At the r²SCAN+rVV10 level, the indium phosphide In3P2 (P3m1) shows a magnetic moment of 0.00 Bohr magnetons per atom.